Calculated properties

neutral Ti atom interacting with a neutral Lu atom in vacuum, lowest-lying state found, measured from the free-atom dissociation limit by scalar-relativistic LDA (remark: not checked against measurements) → interatomic potential energy U(r) at r = 1.3 Å 28.54 eV, interatomic potential energy U(r) at r = 1.4 Å 16.81 eV, interatomic potential energy U(r) at r = 1.5 Å 9.370 eV, interatomic potential energy U(r) at r = 1.6 Å 4.596 eV, interatomic potential energy U(r) at r = 1.8 Å 0.052 eV, interatomic potential energy U(r) at r = 2 Å -1.649 eV
neutral Mo atom interacting with a neutral I atom in vacuum, lowest-lying state found, measured from the free-atom dissociation limit by scalar-relativistic MP2 (remark: not checked against measurements) → interatomic potential energy U(r) at r = 0.35 Å 8585.8 eV, interatomic potential energy U(r) at r = 0.4 Å 5908.3 eV, interatomic potential energy U(r) at r = 0.45 Å 4255.8 eV, interatomic potential energy U(r) at r = 0.5 Å 3168.8 eV, interatomic potential energy U(r) at r = 0.6 Å 1822.8 eV, interatomic potential energy U(r) at r = 0.7 Å 1055.8 eV
neutral H atom interacting with a neutral Xe atom in vacuum, lowest-lying state found, measured from the free-atom dissociation limit by scalar-relativistic ωB97M-V (remark: not checked against measurements) → interatomic potential energy U(r) at r = 0.6 Å 86.13 eV, interatomic potential energy U(r) at r = 0.7 Å 54.90 eV, interatomic potential energy U(r) at r = 0.8 Å 35.44 eV, interatomic potential energy U(r) at r = 0.9 Å 23.17 eV, interatomic potential energy U(r) at r = 1 Å 15.47 eV, interatomic potential energy U(r) at r = 1.1 Å 10.68 eV
neutral Rh atom interacting with a neutral La atom in vacuum, lowest-lying state found, measured from the free-atom dissociation limit by scalar-relativistic PBE0 (remark: not checked against measurements) → interatomic potential energy U(r) at r = 1.4 Å 30.13 eV, interatomic potential energy U(r) at r = 1.5 Å 15.51 eV, interatomic potential energy U(r) at r = 1.6 Å 6.396 eV, interatomic potential energy U(r) at r = 1.8 Å -2.505 eV, interatomic potential energy U(r) at r = 2 Å -5.237 eV
neutral Be atom interacting with a neutral Kr atom in vacuum, lowest-lying state found, measured from the free-atom dissociation limit by scalar-relativistic CCSD(T) (remark: not checked against measurements) → interatomic potential energy U(r) at r = 0.35 Å 902.1 eV, interatomic potential energy U(r) at r = 0.4 Å 655.6 eV, interatomic potential energy U(r) at r = 0.45 Å 480.6 eV, interatomic potential energy U(r) at r = 0.5 Å 358.2 eV, interatomic potential energy U(r) at r = 0.6 Å 211.3 eV, interatomic potential energy U(r) at r = 0.7 Å 134.3 eV
neutral In atom interacting with a neutral Ir atom in vacuum, lowest-lying state found, measured from the free-atom dissociation limit by scalar-relativistic PBE0 (remark: not checked against measurements; lacks spin-orbit coupling, which matters here) → interatomic potential energy U(r) at r = 1.1 Å 187.2 eV, interatomic potential energy U(r) at r = 1.2 Å 120.8 eV, interatomic potential energy U(r) at r = 1.3 Å 77.93 eV, interatomic potential energy U(r) at r = 1.4 Å 50.10 eV, interatomic potential energy U(r) at r = 1.5 Å 31.94 eV, interatomic potential energy U(r) at r = 1.6 Å 20.01 eV
neutral B atom interacting with a neutral F atom in vacuum, lowest-lying state found, measured from the free-atom dissociation limit by scalar-relativistic CCSD(T) (remark: not checked against measurements) → interatomic potential energy U(r) at r = 0.05 Å 9367.5 eV, interatomic potential energy U(r) at r = 0.07 Å 6008.7 eV, interatomic potential energy U(r) at r = 0.1 Å 3615.8 eV, interatomic potential energy U(r) at r = 0.125 Å 2554.0 eV, interatomic potential energy U(r) at r = 0.15 Å 1878.1 eV, interatomic potential energy U(r) at r = 0.2 Å 1102.0 eV
neutral B atom interacting with a neutral Fe atom in vacuum, lowest-lying state found, measured from the free-atom dissociation limit by scalar-relativistic LDA (remark: not checked against measurements) → interatomic potential energy U(r) at r = 1.4 Å -3.278 eV, interatomic potential energy U(r) at r = 1.5 Å -4.089 eV
an isolated pair of neutral Li and C atoms, lowest electronic state found, relative to the separate atoms by scalar-relativistic Hartree-Fock (remark: not checked against measurements) → interatomic potential energy U(r) at r = 1.2 Å 3.411 eV, interatomic potential energy U(r) at r = 1.3 Å 1.361 eV, interatomic potential energy U(r) at r = 1.4 Å -0.020 eV, interatomic potential energy U(r) at r = 1.5 Å -0.917 eV
neutral Ca atom interacting with a neutral I atom in vacuum, lowest-lying state found, measured from the free-atom dissociation limit by scalar-relativistic CCSD(T) (remark: not checked against measurements) → interatomic potential energy U(r) at r = 0.3 Å 7063.4 eV, interatomic potential energy U(r) at r = 0.35 Å 4767.0 eV, interatomic potential energy U(r) at r = 0.4 Å 3354.9 eV, interatomic potential energy U(r) at r = 0.45 Å 2447.3 eV, interatomic potential energy U(r) at r = 0.5 Å 1835.7 eV, interatomic potential energy U(r) at r = 0.6 Å 1050.0 eV
neutral He atom interacting with a neutral Kr atom in vacuum, lowest-lying state found, measured from the free-atom dissociation limit by scalar-relativistic PBE0 (remark: the same calculation in r2SCAN missed its lab check on noble gases' repulsion below 80 eV) → interatomic potential energy U(r) at r = 0.3 Å 628.6 eV, interatomic potential energy U(r) at r = 0.35 Å 451.0 eV, interatomic potential energy U(r) at r = 0.4 Å 335.7 eV, interatomic potential energy U(r) at r = 0.45 Å 254.4 eV, interatomic potential energy U(r) at r = 0.5 Å 194.5 eV, interatomic potential energy U(r) at r = 0.6 Å 116.4 eV
an isolated pair of neutral Fe and Ge atoms, lowest electronic state found, relative to the separate atoms by scalar-relativistic PBE0 (remark: not checked against measurements) → interatomic potential energy U(r) at r = 0.25 Å 8739.1 eV, interatomic potential energy U(r) at r = 0.3 Å 5684.0 eV, interatomic potential energy U(r) at r = 0.35 Å 3908.8 eV, interatomic potential energy U(r) at r = 0.4 Å 2641.8 eV, interatomic potential energy U(r) at r = 0.45 Å 1821.9 eV, interatomic potential energy U(r) at r = 0.5 Å 1294.7 eV
neutral Zn atom interacting with a neutral Cs atom in vacuum, lowest-lying state found, measured from the free-atom dissociation limit by scalar-relativistic LDA (remark: not checked against measurements) → interatomic potential energy U(r) at r = 0.7 Å 767.5 eV, interatomic potential energy U(r) at r = 0.8 Å 462.6 eV, interatomic potential energy U(r) at r = 0.9 Å 280.9 eV, interatomic potential energy U(r) at r = 1 Å 175.0 eV, interatomic potential energy U(r) at r = 1.1 Å 112.8 eV, interatomic potential energy U(r) at r = 1.2 Å 74.83 eV
an isolated pair of neutral Ir and Hg atoms, lowest electronic state found, relative to the separate atoms by scalar-relativistic PBE0 (remark: not checked against measurements) → interatomic potential energy U(r) at r = 1 Å 348.8 eV, interatomic potential energy U(r) at r = 1.1 Å 221.4 eV
an isolated pair of neutral K and Co atoms, lowest electronic state found, relative to the separate atoms by scalar-relativistic Hartree-Fock (remark: not checked against measurements) → interatomic potential energy U(r) at r = 0.5 Å 986.8 eV, interatomic potential energy U(r) at r = 0.6 Å 536.5 eV, interatomic potential energy U(r) at r = 0.7 Å 294.0 eV, interatomic potential energy U(r) at r = 0.8 Å 171.8 eV, interatomic potential energy U(r) at r = 0.9 Å 107.2 eV, interatomic potential energy U(r) at r = 1 Å 70.56 eV
neutral O atom interacting with a neutral Ta atom in vacuum, lowest-lying state found, measured from the free-atom dissociation limit by scalar-relativistic MP2 (remark: not checked against measurements; lacks spin-orbit coupling, which matters here) → interatomic potential energy U(r) at r = 1.4 Å -4.991 eV, interatomic potential energy U(r) at r = 1.5 Å -7.516 eV
neutral Ti atom interacting with a neutral Re atom in vacuum, lowest-lying state found, measured from the free-atom dissociation limit by scalar-relativistic CCSD(T) (remark: not checked against measurements; lacks spin-orbit coupling, which matters here) → interatomic potential energy U(r) at r = 1 Å 126.1 eV, interatomic potential energy U(r) at r = 1.1 Å 74.07 eV, interatomic potential energy U(r) at r = 1.2 Å 42.38 eV, interatomic potential energy U(r) at r = 1.3 Å 22.89 eV, interatomic potential energy U(r) at r = 1.4 Å 11.14 eV, interatomic potential energy U(r) at r = 1.5 Å 4.368 eV
neutral Cu atom interacting with a neutral Sn atom in vacuum, lowest-lying state found, measured from the free-atom dissociation limit by scalar-relativistic MP2 (remark: not checked against measurements) → interatomic potential energy U(r) at r = 1.4 Å 23.69 eV, interatomic potential energy U(r) at r = 1.5 Å 14.45 eV, interatomic potential energy U(r) at r = 1.6 Å 8.537 eV, interatomic potential energy U(r) at r = 1.8 Å 1.943 eV, interatomic potential energy U(r) at r = 2 Å -0.762 eV, interatomic potential energy U(r) at r = 2.2 Å -1.730 eV
neutral Sr atom interacting with a neutral Te atom in vacuum, lowest-lying state found, measured from the free-atom dissociation limit by scalar-relativistic PBE0 (remark: not checked against measurements) → interatomic potential energy U(r) at r = 0.7 Å 995.1 eV, interatomic potential energy U(r) at r = 0.8 Å 602.1 eV, interatomic potential energy U(r) at r = 0.9 Å 379.2 eV, interatomic potential energy U(r) at r = 1 Å 249.8 eV, interatomic potential energy U(r) at r = 1.1 Å 170.0 eV, interatomic potential energy U(r) at r = 1.2 Å 117.7 eV
neutral N atom interacting with a neutral In atom in vacuum, lowest-lying state found, measured from the free-atom dissociation limit by scalar-relativistic LDA (remark: not checked against measurements) → interatomic potential energy U(r) at r = 0.15 Å 11201.2 eV, interatomic potential energy U(r) at r = 0.2 Å 6530.6 eV, interatomic potential energy U(r) at r = 0.25 Å 4057.9 eV, interatomic potential energy U(r) at r = 0.3 Å 2652.2 eV, interatomic potential energy U(r) at r = 0.35 Å 1821.9 eV, interatomic potential energy U(r) at r = 0.4 Å 1305.8 eV
neutral N atom interacting with a neutral Ta atom in vacuum, lowest-lying state found, measured from the free-atom dissociation limit by scalar-relativistic MP2 (remark: not checked against measurements) → interatomic potential energy U(r) at r = 0.2 Å 8078.8 eV, interatomic potential energy U(r) at r = 0.25 Å 4922.2 eV, interatomic potential energy U(r) at r = 0.3 Å 3201.8 eV, interatomic potential energy U(r) at r = 0.35 Å 2148.4 eV, interatomic potential energy U(r) at r = 0.4 Å 1477.8 eV, interatomic potential energy U(r) at r = 0.45 Å 1045.3 eV
neutral S atom interacting with a neutral Ga atom in vacuum, lowest-lying state found, measured from the free-atom dissociation limit by scalar-relativistic MP2 (remark: not checked against measurements) → interatomic potential energy U(r) at r = 0.5 Å 972.5 eV, interatomic potential energy U(r) at r = 0.6 Å 539.7 eV, interatomic potential energy U(r) at r = 0.7 Å 301.5 eV, interatomic potential energy U(r) at r = 0.8 Å 177.6 eV, interatomic potential energy U(r) at r = 0.9 Å 110.0 eV, interatomic potential energy U(r) at r = 1 Å 70.36 eV
neutral Be atom interacting with a neutral Tl atom in vacuum, lowest-lying state found, measured from the free-atom dissociation limit by scalar-relativistic PBE0 (remark: not checked against measurements; lacks spin-orbit coupling, which matters here) → interatomic potential energy U(r) at r = 0.7 Å 197.4 eV, interatomic potential energy U(r) at r = 0.8 Å 121.7 eV, interatomic potential energy U(r) at r = 0.9 Å 76.71 eV, interatomic potential energy U(r) at r = 1 Å 49.60 eV, interatomic potential energy U(r) at r = 1.1 Å 32.79 eV, interatomic potential energy U(r) at r = 1.2 Å 21.99 eV
neutral Zn atom interacting with a neutral Pd atom in vacuum, lowest-lying state found, measured from the free-atom dissociation limit by scalar-relativistic r2SCAN (remark: not checked against measurements) → interatomic potential energy U(r) at r = 1.3 Å 36.22 eV, interatomic potential energy U(r) at r = 1.4 Å 22.06 eV, interatomic potential energy U(r) at r = 1.5 Å 13.03 eV, interatomic potential energy U(r) at r = 1.6 Å 7.298 eV, interatomic potential energy U(r) at r = 1.8 Å 1.406 eV, interatomic potential energy U(r) at r = 2 Å -0.778 eV
neutral H atom interacting with a neutral Rh atom in vacuum, lowest-lying state found, measured from the free-atom dissociation limit by scalar-relativistic PBE0 (remark: not checked against measurements) → interatomic potential energy U(r) at r = 0.25 Å 591.6 eV, interatomic potential energy U(r) at r = 0.3 Å 406.9 eV, interatomic potential energy U(r) at r = 0.35 Å 286.8 eV, interatomic potential energy U(r) at r = 0.4 Å 204.3 eV, interatomic potential energy U(r) at r = 0.45 Å 146.7 eV, interatomic potential energy U(r) at r = 0.5 Å 106.1 eV
an isolated pair of neutral S and K atoms, lowest electronic state found, relative to the separate atoms by scalar-relativistic CCSD(T) (remark: not checked against measurements) → interatomic potential energy U(r) at r = 0.15 Å 10696.3 eV, interatomic potential energy U(r) at r = 0.2 Å 6139.0 eV, interatomic potential energy U(r) at r = 0.25 Å 3898.1 eV, interatomic potential energy U(r) at r = 0.3 Å 2697.0 eV, interatomic potential energy U(r) at r = 0.35 Å 1879.3 eV, interatomic potential energy U(r) at r = 0.4 Å 1330.7 eV
an isolated pair of neutral Al and Y atoms, lowest electronic state found, relative to the separate atoms by scalar-relativistic r2SCAN (remark: not checked against measurements) → interatomic potential energy U(r) at r = 0.5 Å 1042.2 eV, interatomic potential energy U(r) at r = 0.6 Å 584.3 eV, interatomic potential energy U(r) at r = 0.7 Å 351.2 eV, interatomic potential energy U(r) at r = 0.8 Å 227.8 eV, interatomic potential energy U(r) at r = 0.9 Å 154.8 eV, interatomic potential energy U(r) at r = 1 Å 106.5 eV
neutral Br atom interacting with a neutral Ir atom in vacuum, lowest-lying state found, measured from the free-atom dissociation limit by scalar-relativistic LDA (remark: not checked against measurements; lacks spin-orbit coupling, which matters here) → interatomic potential energy U(r) at r = 1.8 Å -0.907 eV, interatomic potential energy U(r) at r = 2 Å -3.685 eV, interatomic potential energy U(r) at r = 2.2 Å -4.291 eV
neutral Rb atom interacting with a neutral Xe atom in vacuum, lowest-lying state found, measured from the free-atom dissociation limit by scalar-relativistic LDA (remark: not checked against measurements) → interatomic potential energy U(r) at r = 1.3 Å 92.84 eV, interatomic potential energy U(r) at r = 1.4 Å 67.43 eV, interatomic potential energy U(r) at r = 1.5 Å 49.68 eV, interatomic potential energy U(r) at r = 1.6 Å 36.64 eV, interatomic potential energy U(r) at r = 1.8 Å 20.07 eV, interatomic potential energy U(r) at r = 2 Å 10.91 eV
an isolated pair of neutral He and Pb atoms, lowest electronic state found, relative to the separate atoms by scalar-relativistic r2SCAN (remark: not checked against measurements; lacks spin-orbit coupling, which matters here) → interatomic potential energy U(r) at r = 1.2 Å 12.11 eV, interatomic potential energy U(r) at r = 1.3 Å 8.043 eV, interatomic potential energy U(r) at r = 1.4 Å 5.368 eV, interatomic potential energy U(r) at r = 1.5 Å 3.594 eV, interatomic potential energy U(r) at r = 1.6 Å 2.407 eV, interatomic potential energy U(r) at r = 1.8 Å 1.070 eV
isolated In⁰–In⁰ atom pair, lowest-lying state found, measured from the free-atom dissociation limit by scalar-relativistic LDA (remark: not checked against measurements) → interatomic potential energy U(r) at r = 0.8 Å 665.1 eV, interatomic potential energy U(r) at r = 0.9 Å 418.8 eV, interatomic potential energy U(r) at r = 1 Å 271.6 eV, interatomic potential energy U(r) at r = 1.1 Å 177.7 eV, interatomic potential energy U(r) at r = 1.2 Å 114.4 eV, interatomic potential energy U(r) at r = 1.3 Å 73.15 eV
an isolated pair of neutral Br and Sn atoms, lowest electronic state found, relative to the separate atoms by scalar-relativistic PBE0 (remark: not checked against measurements) → interatomic potential energy U(r) at r = 1.3 Å 57.51 eV, interatomic potential energy U(r) at r = 1.4 Å 37.96 eV, interatomic potential energy U(r) at r = 1.5 Å 24.53 eV, interatomic potential energy U(r) at r = 1.6 Å 15.23 eV, interatomic potential energy U(r) at r = 1.8 Å 4.389 eV, interatomic potential energy U(r) at r = 2 Å -0.613 eV